First-principles data

MnTl$_{2}$I$_{4}$ in Cmmm | r2SCAN+U+rVV10 | mass per unit volume 5.20 g/cm³ | ΔE vs. competing phases 76 meV per atom
AlTi$_{2}$B$_{6}$ in P6/mmm | PBE | mass per unit volume 4.07 g/cm³ | ΔE vs. competing phases 37 meV per atom | cohesive energy 6.41 eV/atom | total DOS at the Fermi energy 0.21 per eV per atom
KPt2IrS6 in C2/m | r2SCAN | mass per unit volume 5.47 g/cm³ | ΔE vs. competing phases -30 meV per atom | cohesive energy 4.39 eV/atom
TlK$_{2}$I in R-3m | HSE06 | mass per unit volume 3.77 g/cm³ | ΔE vs. competing phases 224 meV per atom